Ni2O3 (R-3c, #167) | r²SCAN+U | bulk modulus B_0: 205 GPa